Relaxed structures from a DFT study of these cases:
- an As vacancy with added F near the interface of Al2O3 on Ga-terminated GaAs(001)
- an As vacancy near the interface of Al2O3 on Ga-terminated GaAs(001)

They can include metastable forms and reference structures, such as a clean host or a free molecule. Learned potentials proposed many of the starting structures, and made any amorphous part.

A periodic cell (Al56As47FGa56H2O95, charge -2), relaxed in r2SCAN:
257
Lattice="11.3358 0 0 0 11.3358 0 -0.0466 0.1965 31.2178" pbc="T T T"
O 1.72 4.087 0.23
Ga 8.643 8.694 0.151
Ga 2.563 8.82 0.225
Ga 8.144 2.738 0.266
Ga 5.773 5.498 0.325
Ga 0.107 11.249 0.308
Ga 5.246 0.467 0.478
Ga 2.836 2.899 0.976
As 9.79 4.29 1.379
As 1.237 7.155 1.468
As 7.036 7.263 1.48
As 4.075 10.056 1.698
As 9.862 10.054 1.734
As 1.303 1.332 1.904
As 6.931 1.453 1.872
As 4.337 4.438 1.953
Ga 8.422 5.729 2.924
Ga 11.179 2.952 3
Ga 2.656 5.833 3.048
Ga 5.57 8.595 3.006
Ga 11.255 8.522 3.058
Ga 8.401 0.025 3.205
Ga 5.656 2.952 3.34
Ga 2.739 11.337 3.296
As 9.803 7.112 4.448
As 9.793 1.55 4.504
As 1.278 4.339 4.452
As 4.118 7.224 4.463
As 6.943 9.941 4.538
As 4.148 1.496 4.615
As 7.088 4.423 4.571
As 1.273 9.916 4.584
Ga 11.189 0.078 5.927
Ga 11.209 5.726 5.925
Ga 5.536 5.79 5.91
Ga 8.38 8.51 5.93
Ga 5.552 0.054 6.005
Ga 2.672 2.926 5.957
Ga 8.416 2.932 5.99
Ga 2.728 8.564 5.991
As 4.125 4.354 7.319
As 9.772 9.979 7.321
As 1.25 1.489 7.359
As 6.977 1.498 7.363
As 9.816 4.328 7.395
As 1.287 7.142 7.353
As 6.944 7.147 7.382
As 4.107 9.997 7.408
Ga 2.639 0.066 8.821
Ga 5.52 2.912 8.762
Ga 11.175 2.879 8.834
Ga 2.711 5.744 8.778
Ga 8.354 5.705 8.823
Ga 5.543 8.587 8.821
Ga 11.195 8.575 8.773
Ga 8.373 11.39 8.787
As 9.761 1.438 10.247
As 4.078 1.513 10.154
As 1.285 4.323 10.162
As 6.944 4.256 10.231
As 4.096 7.174 10.199
As 9.778 7.16 10.178
As 1.198 9.997 10.248
As 6.97 10.002 10.206
Ga 5.498 0.104 11.568
Ga 2.651 2.903 11.604
Ga 5.532 5.744 11.594
Ga 11.206 5.732 11.587
Ga 2.647 8.576 11.648
Ga 8.301 2.771 11.729
Ga 8.434 8.609 11.653
Ga 11.082 11.352 11.792
As 9.824 4.257 12.966
As 4.047 4.371 12.952
As 6.946 7.184 12.954
As 4.117 10.014 12.957
As 1.265 1.513 13.056
As 1.222 7.145 13.057
As 6.815 1.367 13.17
As 9.561 10.049 13.265
Ga 8.406 5.735 14.253
Ga 2.801 0.152 14.412
Ga 5.37 2.944 14.392
Ga 5.73 8.795 14.421
Ga 11.163 2.896 14.541
Ga 2.745 5.788 14.455
Ga 11.186 8.663 14.464
Ga 7.193 10.856 14.999
As 6.95 4.381 15.587
As 9.698 1.315 15.72
As 9.816 7.027 15.813
As 4.133 7.299 15.772
As 1.495 9.987 15.77
As 1.339 4.323 15.923
As 4.05 1.614 15.987
Ga 8.293 2.875 16.887
Ga 0.117 0.225 16.986
Ga 6.034 0.45 17.044
Ga 5.633 5.84 16.998
Ga 0.19 5.975 17.311
Ga 8.371 7.869 17.517
Ga 2.739 8.547 17.532
Ga 2.36 2.725 17.561
F 7.966 9.622 17.639
O 6.954 1.894 17.942
O 1.009 7.647 17.884
O 6.735 7.098 17.951
H 4.981 4.837 18.05
O 1.261 1.26 18.19
O 8.766 3.716 18.463
O 11.226 10.371 18.459
O 5.002 11.129 18.521
O 4.373 8.331 18.619
Al 11.249 8.664 18.841
O -0.02 5.082 18.932
O 2.833 3.888 18.974
O 9.658 7.796 18.964
O 2.415 10.027 19.145
Al 7.606 2.497 19.504
Al 5.898 7.616 19.504
Al 1.184 11.294 19.504
Al 10.086 3.9 19.682
Al 4.097 9.737 19.681
Al 5.346 0.768 19.898
Al 4.438 4.046 20.006
O 6.446 3.819 20.101
Al 1.448 4.739 20.1
O 5.012 6.087 20.245
O 7.022 0.748 20.305
O 1.943 6.59 20.278
O 9.168 2.369 20.364
O 0.383 3.173 20.377
O 7.418 6.937 20.406
O 6.143 9.272 20.448
O 4.443 2.196 20.52
Al 8.976 7.66 20.615
O 0.136 8.644 20.631
Al 7.278 5.235 20.812
O 10.967 11.329 20.776
O 9.108 4.959 20.878
O 1.94 0.884 20.992
Al 3.535 6.726 20.996
O 4.409 11.016 21.04
O 3.857 8.477 21.128
O 8.831 9.365 21.085
O 3.164 4.637 21.239
Al 7.41 10.494 21.155
Al 9.788 1.151 21.352
Al 0.663 7.085 21.418
Al 10.49 9.83 21.567
Al 3.539 1.125 21.661
Al 0.962 2.189 21.672
O 0.391 5.305 21.681
O 9.978 7.159 22.077
O 8.635 0.241 22.227
Al 5.09 9.282 22.165
Al 10.069 5.275 22.399
O 6.815 5.236 22.538
O 10.821 1.842 22.642
O 2.149 2.818 22.836
O 6.531 10.335 22.816
O 3.584 6.573 22.881
Al 2.99 4.505 22.995
O 1.112 7.695 23.038
O 6.072 7.885 23.019
O 6.721 2.137 23.239
O 9.075 3.874 23.329
Al 5.42 6.199 23.29
O 10.794 9.712 23.322
O 4.034 0.872 23.357
Al 7.284 3.817 23.499
O 4.649 4.391 23.588
O 3.778 9.441 23.556
Al 7.694 0.36 23.726
Al 10.714 7.641 23.815
Al 2.717 7.945 23.768
Al 9.886 2.466 24.002
O 10.679 5.847 24.046
Al 7.16 8.89 24.061
Al 5.358 1.647 24.218
O 1.537 0.722 24.267
Al 3.114 10.93 24.386
Al 0.419 10.705 24.456
Al 1.568 2.619 24.591
O 2.064 4.492 24.562
O 8.266 10.215 24.578
O 8.802 7.83 24.678
O 8.786 1.415 24.835
O 11.187 3.101 24.982
O 1.807 9.722 24.986
O 6.829 4.221 25.147
O 5.31 6.301 25.053
O 6.436 0.525 25.18
Al 5.011 4.472 25.366
Al 10.897 4.82 25.409
O 4.684 2.662 25.471
O 2.384 7.219 25.467
Al 9.516 9.403 25.483
O 11.058 8.198 25.564
O 6.126 8.976 25.601
O 10.645 10.801 25.814
O 4.007 11.422 25.884
Al 2.274 5.497 26.013
Al 1.375 8.498 26.197
O 9.407 5.139 26.336
Al 5.863 7.352 26.313
Al 5.655 10.548 26.333
Al 7.804 1.171 26.395
O 2.047 2.329 26.362
Al 8.973 7.121 26.482
Al 3.718 1.746 26.567
O 3.785 4.881 26.64
Al 7.611 4.585 26.701
O 0.653 5.258 26.746
O 7.35 6.523 26.797
O 7.934 2.798 27.037
O 8.9 8.938 27.081
Al 10.549 11.103 27.541
O 6.683 0.175 27.591
O 4.633 7.253 27.575
Al 0.873 2.321 27.747
O 2.095 9.042 27.738
O 9.082 0.696 27.791
O 6.074 4.542 27.801
O 4.826 9.861 27.813
O 0.709 0.577 28.01
O 10.682 3.176 27.985
O 9.948 6.935 27.984
Al 10.406 5.194 28.094
O 4.356 1.695 28.189
Al 4.53 5.553 28.251
Al 9.023 2.666 28.428
Al 3.752 8.557 28.37
O 11.013 9.722 28.512
Al 4.84 11.333 28.743
O 8.645 4.527 28.763
Al 9.661 8.565 28.754
Al 1.43 10.371 28.907
O 1.869 2.859 29.098
O 3.056 5.393 29.115
Al 7.694 11.465 29.2
Al 6.965 4.872 29.294
O 3.03 11.309 29.269
Al 3.142 1.736 29.509
O 0.108 5.368 29.572
O 5.698 6.052 29.729
O 8.415 9.847 29.696
Al 1.722 4.593 29.777
O 8.281 1.853 29.868
O 3.506 8.496 30.048
O 6.005 11.459 30.067
H 10.75 0.94 30.381
O 9.773 7.731 30.457
O 1.176 10.157 30.692
O 6.881 4.213 30.917
O 3.929 1.978 31.04
Ga 10.847 6.261 31.137

A periodic cell (Al56As47FGa56H2O95, charge -1, net moment 1 μB), relaxed in r2SCAN:
257
Lattice="11.3358 0 0 0 11.3358 0 -0.0466 0.1965 31.2178" pbc="T T T"
O 1.722 4.096 0.232
Ga 8.646 8.702 0.153
Ga 2.563 8.829 0.226
Ga 8.146 2.744 0.264
Ga 5.774 5.509 0.323
Ga 0.11 11.261 0.307
Ga 5.248 0.476 0.475
Ga 2.841 2.908 0.972
As 9.789 4.302 1.383
As 1.236 7.167 1.472
As 7.034 7.277 1.483
As 4.074 10.07 1.701
As 9.861 10.072 1.734
As 1.305 1.348 1.907
As 6.93 1.468 1.874
As 4.336 4.453 1.952
Ga 8.423 5.748 2.921
Ga 11.183 2.973 2.999
Ga 2.657 5.851 3.045
Ga 5.571 8.614 3.007
Ga 11.256 8.543 3.054
Ga 8.405 0.05 3.204
Ga 2.742 0.02 3.296
Ga 5.659 2.973 3.335
As 9.802 7.138 4.449
As 9.796 1.576 4.511
As 1.278 4.364 4.456
As 4.115 7.244 4.469
As 6.942 9.971 4.539
As 4.15 1.521 4.616
As 7.087 4.447 4.572
As 1.273 9.939 4.586
Ga 11.198 0.108 5.925
Ga 5.537 5.815 5.906
Ga 11.21 5.759 5.921
Ga 8.384 8.546 5.92
Ga 5.553 0.084 6.003
Ga 2.677 2.955 5.951
Ga 8.419 2.965 5.989
Ga 2.725 8.589 5.992
As 4.124 4.383 7.325
As 9.781 10.011 7.325
As 1.263 1.518 7.364
As 6.977 1.532 7.367
As 9.814 4.371 7.4
As 1.281 7.175 7.366
As 6.941 7.192 7.371
As 4.102 10.028 7.411
Ga 2.648 0.099 8.83
Ga 8.384 0.093 8.774
Ga 5.52 2.945 8.762
Ga 11.188 2.92 8.815
Ga 2.714 5.778 8.776
Ga 8.353 5.771 8.805
Ga 5.537 8.618 8.812
Ga 11.196 8.616 8.785
As 4.105 1.528 10.178
As 9.765 1.492 10.233
As 6.931 4.341 10.205
As 1.289 4.357 10.162
As 4.091 7.218 10.21
As 9.763 7.217 10.203
As 6.973 10.038 10.192
As 1.203 10.033 10.275
Ga 5.546 0.121 11.593
Ga 2.661 2.929 11.584
Ga 8.31 2.881 11.647
Ga 5.52 5.796 11.607
Ga 11.214 5.783 11.569
Ga 2.667 8.618 11.675
Ga 8.371 8.647 11.666
Ga 11.084 0.085 11.777
As 9.82 4.32 12.94
As 4.037 4.395 12.951
As 6.917 7.239 13.019
As 4.16 10.049 13.008
As 1.288 1.535 13.051
As 6.876 1.501 13.099
As 1.212 7.182 13.063
As 9.572 10.07 13.268
Ga 8.415 5.779 14.259
Ga 2.818 0.18 14.429
Ga 5.378 2.975 14.378
Ga 2.673 5.743 14.449
Ga 11.185 2.95 14.458
Ga 11.181 8.668 14.505
Ga 5.527 8.661 14.552
Ga 7.866 11.351 14.905
As 6.946 4.414 15.567
As 9.789 1.444 15.802
As 9.802 7.049 15.839
As 1.526 9.975 15.763
As 1.31 4.286 15.936
As 4 7.183 15.862
As 4.117 1.603 15.985
Ga 8.259 2.939 16.9
Ga 0.167 0.18 16.995
Ga 6.101 0.352 16.972
Ga 5.613 5.8 17.028
Ga 0.172 5.961 17.328
Ga 8.326 7.889 17.532
Ga 2.381 2.701 17.575
Ga 2.7 8.539 17.607
F 7.894 9.636 17.706
O 7.012 1.826 17.892
O 6.709 7.075 17.949
O 0.969 7.641 17.896
H 5.019 4.739 18.056
O 1.282 1.225 18.186
O 8.747 3.732 18.472
O 11.226 10.352 18.459
O 5.053 11.085 18.452
O 4.367 8.296 18.615
O 11.306 5.061 18.935
Al 11.204 8.646 18.855
O 2.826 3.888 18.959
O 9.614 7.791 18.969
O 2.429 9.996 19.134
Al 7.604 2.442 19.497
Al 5.882 7.574 19.516
Al 1.187 11.264 19.526
Al 10.085 3.872 19.687
Al 4.123 9.694 19.69
Al 5.335 0.747 19.835
Al 4.436 4.039 19.997
O 6.454 3.777 20.088
Al 1.441 4.721 20.112
O 4.981 6.042 20.219
O 7.006 0.734 20.279
O 9.188 2.315 20.314
O 1.929 6.575 20.277
O 0.389 3.149 20.372
O 7.402 6.889 20.405
O 6.132 9.242 20.437
O 4.43 2.176 20.465
Al 8.947 7.638 20.63
O 0.118 8.623 20.632
Al 7.293 5.182 20.814
O 10.969 11.293 20.78
O 9.112 4.913 20.887
O 1.939 0.863 20.989
Al 3.52 6.692 21.003
O 4.405 11.008 20.981
O 3.869 8.443 21.123
O 8.812 9.344 21.095
O 3.148 4.611 21.236
Al 7.393 10.481 21.151
Al 9.791 1.124 21.348
Al 0.648 7.063 21.423
Al 3.551 1.105 21.633
Al 10.474 9.804 21.581
Al 0.963 2.171 21.678
O 0.385 5.281 21.681
O 9.966 7.131 22.075
O 8.617 0.23 22.211
Al 5.097 9.23 22.182
Al 10.065 5.247 22.41
O 6.809 5.201 22.531
O 10.814 1.825 22.634
O 2.144 2.802 22.839
O 6.518 10.31 22.805
O 3.576 6.552 22.879
Al 2.982 4.486 23
O 1.101 7.674 23.038
O 6.081 7.851 23.018
O 6.713 2.112 23.236
O 4.037 0.842 23.328
O 9.069 3.85 23.332
Al 5.417 6.166 23.295
O 10.787 9.693 23.328
Al 7.278 3.79 23.506
O 3.775 9.413 23.544
O 4.644 4.375 23.583
Al 7.69 0.343 23.725
Al 10.705 7.618 23.827
Al 2.704 7.924 23.777
Al 9.884 2.444 24.005
O 10.676 5.824 24.049
Al 7.167 8.862 24.065
Al 5.349 1.615 24.214
O 1.537 0.701 24.261
Al 3.113 10.909 24.372
Al 0.42 10.685 24.46
Al 1.566 2.602 24.597
O 2.061 4.474 24.567
O 8.269 10.193 24.561
O 8.803 7.811 24.678
O 8.782 1.393 24.833
O 11.184 3.083 24.981
O 1.809 9.695 24.976
O 6.82 4.202 25.149
O 5.302 6.281 25.054
O 6.436 0.503 25.176
Al 5.003 4.45 25.366
Al 10.892 4.801 25.417
O 4.669 2.64 25.456
O 2.377 7.199 25.471
Al 9.516 9.39 25.484
O 11.056 8.183 25.568
O 6.125 8.957 25.596
O 10.644 10.788 25.815
O 4.007 11.405 25.866
Al 2.27 5.478 26.021
Al 1.373 8.483 26.203
O 9.401 5.128 26.338
Al 5.855 7.336 26.312
Al 5.655 10.531 26.333
Al 7.8 1.158 26.397
O 2.042 2.311 26.363
Al 8.967 7.108 26.489
Al 3.712 1.725 26.562
O 3.782 4.86 26.643
Al 7.604 4.572 26.702
O 0.649 5.242 26.751
O 7.343 6.509 26.795
O 7.933 2.786 27.035
O 8.894 8.926 27.08
Al 10.547 11.095 27.544
O 4.625 7.242 27.573
O 6.681 11.499 27.589
O 2.093 9.034 27.74
O 9.079 0.687 27.794
Al 0.87 2.313 27.753
O 6.07 4.531 27.806
O 4.821 9.852 27.811
O 0.706 0.569 28.014
O 10.679 3.168 27.988
O 9.939 6.925 27.991
Al 10.399 5.184 28.101
O 4.354 1.681 28.181
Al 4.526 5.543 28.251
Al 9.02 2.658 28.428
Al 3.749 8.546 28.373
O 11.01 9.713 28.514
Al 4.837 11.322 28.744
O 8.642 4.517 28.765
Al 9.658 8.559 28.755
Al 1.428 10.366 28.91
O 1.869 2.856 29.1
O 3.047 5.397 29.109
Al 7.692 11.461 29.2
Al 6.963 4.87 29.295
O 3.029 11.303 29.274
Al 3.143 1.733 29.506
O 0.102 5.364 29.577
O 5.695 6.051 29.727
O 8.414 9.844 29.697
Al 1.718 4.593 29.776
O 8.279 1.85 29.871
O 3.507 8.499 30.053
O 6.003 11.457 30.068
H 10.755 0.956 30.383
O 9.772 7.733 30.464
O 1.173 10.162 30.697
O 6.885 4.224 30.924
O 3.93 1.985 31.038
Ga 10.848 6.265 31.138

A periodic cell (Al56As47FGa56H2O95), relaxed in r2SCAN:
257
Lattice="11.3358 0 0 0 11.3358 0 -0.0466 0.1965 31.2178" pbc="T T T"
Ga 8.662 8.695 0.168
Ga 2.574 8.818 0.241
Ga 8.159 2.744 0.27
O 1.723 4.084 0.268
Ga 5.789 5.505 0.327
Ga 0.129 11.252 0.315
Ga 5.267 0.471 0.502
Ga 2.86 2.903 0.994
As 9.813 4.292 1.384
As 1.257 7.151 1.475
As 7.061 7.265 1.486
As 4.1 10.055 1.708
As 9.893 10.058 1.74
As 1.333 1.329 1.915
As 6.963 1.461 1.883
As 4.367 4.444 1.958
Ga 8.457 5.74 2.913
Ga 11.218 2.965 2.984
Ga 2.691 5.844 3.034
Ga 11.294 8.533 3.049
Ga 5.607 8.604 2.997
Ga 8.448 0.042 3.194
Ga 5.699 2.968 3.331
Ga 2.781 11.344 3.296
As 1.325 4.348 4.439
As 9.847 7.124 4.44
As 9.844 1.561 4.498
As 4.162 7.229 4.454
As 6.995 9.956 4.522
As 4.2 1.506 4.609
As 7.134 4.435 4.565
As 1.319 9.921 4.581
Ga 11.255 0.1 5.901
Ga 2.733 2.949 5.925
Ga 11.267 5.746 5.892
Ga 5.589 5.806 5.882
Ga 8.439 8.537 5.897
Ga 5.624 0.072 5.973
Ga 8.475 2.951 5.964
Ga 2.785 8.575 5.967
As 1.33 1.505 7.335
As 7.041 1.52 7.347
As 4.184 4.372 7.302
As 1.352 7.15 7.338
As 7.005 7.173 7.346
As 9.845 9.999 7.302
As 9.885 4.347 7.365
As 4.188 10.004 7.373
Ga 8.465 0.092 8.739
Ga 5.589 2.941 8.723
Ga 8.429 5.746 8.747
Ga 11.275 8.599 8.729
Ga 2.757 0.094 8.755
Ga 11.271 2.916 8.777
Ga 2.779 5.76 8.753
Ga 5.604 8.59 8.779
As 4.168 1.535 10.139
As 9.862 7.168 10.134
As 7.045 10.026 10.144
As 9.858 1.492 10.199
As 1.368 4.336 10.152
As 7.012 4.33 10.165
As 4.172 7.182 10.192
As 1.342 10.008 10.177
Ga 5.615 0.121 11.51
Ga 11.297 5.763 11.549
Ga 8.458 8.592 11.534
Ga 11.302 0.103 11.628
Ga 2.745 2.925 11.582
Ga 8.417 2.91 11.6
Ga 5.591 5.74 11.581
Ga 2.737 8.589 11.624
As 9.894 4.332 12.947
As 7.043 7.187 12.935
As 4.194 10.094 12.928
As 6.935 1.527 13.014
As 4.146 4.338 12.979
As 1.323 7.141 13.04
As 9.899 9.94 12.987
As 1.382 1.525 13.058
Ga 8.368 11.325 14.238
Ga 8.506 5.789 14.304
Ga 5.554 8.598 14.256
Ga 11.251 2.944 14.446
Ga 2.808 5.761 14.449
Ga 2.91 0.176 14.462
Ga 5.469 2.934 14.465
Ga 11.299 8.582 14.512
F 7.022 9.947 14.758
As 6.997 4.448 15.601
As 9.775 1.396 15.772
As 4.103 7.326 15.823
As 1.576 9.977 15.771
As 9.775 7.168 15.888
As 1.361 4.322 15.954
As 4.238 1.508 16.064
Ga 8.203 2.864 16.909
Ga 0.191 0.175 16.973
Ga 5.66 5.919 17.017
Ga 0.133 6.011 17.339
Ga 6.099 11.436 17.366
Ga 8.125 8.339 17.481
Ga 2.415 2.689 17.604
Ga 2.642 8.632 17.7
O 7.02 1.755 17.934
O 0.923 7.693 17.918
H 4.974 4.912 18
O 6.666 7.241 17.973
O 1.259 1.241 18.178
O 11.164 10.4 18.438
O 8.733 3.68 18.453
O 4.274 8.367 18.68
O 4.81 11.18 18.73
O 11.26 5.096 18.933
O 9.468 7.972 18.924
Al 11.119 8.696 18.852
O 2.847 3.864 19.001
O 2.318 10.003 19.221
Al 7.547 2.43 19.527
Al 5.81 7.617 19.564
Al 1.104 11.301 19.56
Al 10.03 3.885 19.687
Al 4.013 9.748 19.814
Al 5.205 0.778 20.13
O 6.381 3.782 20.077
Al 4.38 4.031 20.107
Al 1.384 4.754 20.134
O 4.921 6.053 20.257
O 1.878 6.597 20.296
O 6.918 0.746 20.351
O 9.122 2.33 20.356
O 0.339 3.172 20.351
O 7.332 6.91 20.424
O 6.057 9.294 20.475
Al 8.881 7.668 20.608
O 0.027 8.624 20.628
O 4.354 2.224 20.718
Al 7.224 5.2 20.816
O 10.887 11.289 20.779
O 9.044 4.927 20.869
O 1.853 0.89 21.005
Al 3.461 6.701 21.052
O 8.737 9.353 21.141
O 3.81 8.451 21.195
Al 7.333 10.489 21.224
O 4.271 11.013 21.218
O 3.067 4.642 21.28
Al 9.734 1.13 21.375
Al 0.579 7.077 21.433
Al 10.407 9.806 21.608
Al 0.897 2.215 21.675
O 0.315 5.287 21.672
Al 3.38 1.182 21.846
O 9.906 7.135 22.067
O 8.574 0.234 22.249
Al 5.015 9.277 22.266
Al 9.997 5.258 22.407
O 6.759 5.198 22.537
O 10.775 1.845 22.637
O 2.165 2.734 22.83
O 3.54 6.54 22.926
O 6.471 10.325 22.865
Al 2.972 4.483 23.041
O 1.056 7.675 23.047
O 6.033 7.867 23.048
O 6.677 2.104 23.271
O 9.027 3.849 23.324
Al 5.389 6.179 23.33
O 10.752 9.69 23.345
O 3.982 0.849 23.486
Al 7.236 3.789 23.517
O 4.624 4.361 23.624
O 3.728 9.399 23.636
Al 7.659 0.342 23.772
Al 10.653 7.615 23.846
Al 2.654 7.91 23.813
Al 9.845 2.452 24.019
O 10.635 5.819 24.044
Al 7.136 8.857 24.098
O 1.49 0.687 24.298
Al 5.338 1.619 24.286
Al 0.378 10.669 24.492
Al 3.078 10.889 24.485
Al 1.541 2.566 24.626
O 2.025 4.438 24.572
O 8.242 10.187 24.589
O 8.773 7.805 24.693
O 8.76 1.393 24.856
O 11.16 3.077 24.981
O 1.757 9.69 25.044
O 5.293 6.276 25.086
O 6.418 0.496 25.226
O 6.815 4.205 25.164
Al 5.002 4.448 25.413
Al 10.872 4.798 25.415
O 4.684 2.643 25.534
O 2.328 7.178 25.491
Al 9.478 9.38 25.52
O 11.016 8.164 25.592
O 6.11 8.95 25.634
O 10.602 10.778 25.841
Al 2.245 5.456 26.031
O 3.984 11.388 25.966
O 9.39 5.121 26.345
Al 5.849 7.327 26.348
Al 1.332 8.457 26.251
Al 7.79 1.149 26.433
O 2.033 2.304 26.39
Al 5.647 10.517 26.386
Al 8.961 7.092 26.511
Al 3.707 1.728 26.621
Al 7.601 4.564 26.717
O 3.754 4.856 26.661
O 0.626 5.228 26.755
O 7.337 6.497 26.824
O 7.924 2.78 27.055
O 8.868 8.904 27.11
O 4.609 7.225 27.593
Al 10.539 11.087 27.569
O 6.679 11.49 27.628
O 9.074 0.682 27.819
Al 0.866 2.296 27.786
O 6.054 4.521 27.81
O 2.09 9.007 27.774
O 4.835 9.829 27.867
O 0.704 0.551 28.031
O 10.677 3.156 28.004
O 9.945 6.91 28.006
Al 10.403 5.169 28.11
O 4.356 1.679 28.236
Al 4.513 5.529 28.271
Al 9.016 2.651 28.444
Al 3.75 8.529 28.406
O 11.008 9.694 28.519
O 8.637 4.51 28.769
Al 9.656 8.542 28.772
Al 4.836 11.311 28.783
Al 1.426 10.349 28.925
O 1.86 2.832 29.137
O 3.051 5.365 29.147
Al 7.694 11.452 29.23
Al 6.958 4.861 29.298
O 3.026 11.287 29.304
Al 3.139 1.714 29.548
O 0.107 5.345 29.59
O 5.697 6.044 29.735
O 8.425 9.838 29.721
Al 1.717 4.57 29.809
O 8.286 1.845 29.892
O 3.523 8.466 30.086
O 6.012 11.447 30.1
H 10.774 0.954 30.397
O 9.783 7.721 30.478
O 1.173 10.137 30.71
O 6.895 4.22 30.932
O 3.942 1.971 31.071
Ga 10.858 6.258 31.143
